In4GaN5 (Imm2), neutral H interstitial, 30-atom cell, from the pure elements; GAM (remark: doubtful: it includes the strain energy of another functional's geometry); formation energy 0.83 eV
RhZn2Ga (P4/mmm, #123), neutral Ga vacancy, 32-atom cell, chemical potentials of the pure elements; MACE-MPA-0 (machine-learned potential); formation energy 0.66 eV
Pd5CuAl6 (P2/m, #10), neutral interstitial H atom, 24-atom cell, chemical potentials of the pure elements; vdW-DF-cx (remark: doubtful: it includes the strain energy of another functional's geometry); formation energy 0.86 eV
Y8Ru (P-62m, #189), neutral Y vacancy (13-fold site), Y-rich limit, 27-atom supercell; PBEsol; formation energy 1.82 eV
Pt6GaGe (I-42m, #121), neutral Ga antisite on the Ge site, 32-atom cell, chemical potentials of the pure elements; TM (remark: doubtful: it includes the strain energy of another functional's geometry); formation energy -0.42 eV
FeAl5 (I4/mcm), neutral Fe vacancy, 24-atom cell, Al-rich; r2SCAN+rVV10; formation energy 1.06 eV
CaY6Se8 (Fm-3m), neutral Se vacancy (6-fold site), 60-atom cell, from the pure elements; r2SCAN (remark: doubtful); formation energy 4.16 eV
Ba3ScTi2O9 (P-3m1, #164), neutral interstitial N atom, 30-atom cell, chemical potentials of the pure elements; SOGGA (remark: doubtful: it includes the strain energy of another functional's geometry); formation energy 1.35 eV
CsCuS (Cmcm, #63), neutral Cs vacancy, 36-atom cell, chemical potentials of the pure elements; PBEsol; formation energy 2.61 eV
cubic Laves phase Mg2Th, neutral Mg antisite on the Th site, Mg-rich limit, 24-atom supercell; r2SCAN+SOC (remark: doubtful: it includes the strain energy of another functional's geometry); formation energy 0.25 eV
LiCaSb (Pnma, #62), neutral Li vacancy, 24-atom cell, chemical potentials of the pure elements; r2SCAN; formation energy 1.73 eV
Cd2SSe (Pmm2, #25), neutral Cd vacancy (site 6 of 6), 32-atom cell, chemical potentials of the pure elements; r2SCAN+rVV10; formation energy 3.76 eV
InAl5As5Sb (Cm), neutral In interstitial, 36-atom cell, from the pure elements; PET-OMat-S (machine-learned potential); formation energy 2.34 eV
Al7As6Sb (R3m, #160), neutral As vacancy (site 1 of 6), 42-atom cell, chemical potentials of the pure elements; r2SCAN; formation energy 4.47 eV
CsRbHgSn (Amm2, #38), neutral Cs vacancy, 32-atom cell, chemical potentials of the pure elements; LDA (remark: doubtful: it includes the strain energy of another functional's geometry); formation energy 1.30 eV
Ca4Au5Si3 (Cm, #8), neutral interstitial C atom, 36-atom cell, chemical potentials of the pure elements; r2SCAN+SOC (remark: doubtful: it includes the strain energy of another functional's geometry); formation energy 1.52 eV